r²SCAN gives MgGa2Bi [#123] a real dielectric function ε1(633 nm) of -23 and an optical dielectric constant (imaginary part, 633 nm) of 32.
r²SCAN+U gives NaCaMn2(HPO4)2(PO4) [C2/c] a ΘCW of -32 K.
HSE predicts that Ba2YbOsO6 [#225] has a computed smallest direct gap of 2.15 eV.
r²SCAN gives Zr6VRu5 [#71] a largest sphere-integrated spin magnetic moment of 2.29 μB.